DFT results

1. Er2FeC4 (Ibam): r2SCAN plasma frequency 0.43 eV, rms Fermi velocity 2.03 ×10⁵ m/s, resistivity times mean free path 579 ×10⁻¹⁶ Ω m², lowest plasma frequency 0.34 eV, highest plasma frequency 0.56 eV, resistivity times mean free path along best axis 365 ×10⁻¹⁶ Ω m²
2. CaCu6Al6 (Immm): r2SCAN plasma frequency 5.10 eV, rms Fermi velocity 7.21 ×10⁵ m/s, resistivity times mean free path 14.3 ×10⁻¹⁶ Ω m², lowest plasma frequency 4.65 eV, highest plasma frequency 5.84 eV, resistivity times mean free path along best axis 11.3 ×10⁻¹⁶ Ω m²
3. Lu5Ir2 (C2/c): r2SCAN plasma frequency 1.87 eV, rms Fermi velocity 2.06 ×10⁵ m/s, resistivity times mean free path 32.0 ×10⁻¹⁶ Ω m², lowest plasma frequency 1.52 eV, highest plasma frequency 2.10 eV, resistivity times mean free path along best axis 27.5 ×10⁻¹⁶ Ω m²
4. Sr4In2Ga (R-3m): r2SCAN plasma frequency 1.74 eV, rms Fermi velocity 3.12 ×10⁵ m/s, resistivity times mean free path 57.2 ×10⁻¹⁶ Ω m², lowest plasma frequency 1.72 eV, highest plasma frequency 1.75 eV, resistivity times mean free path along best axis 56.1 ×10⁻¹⁶ Ω m²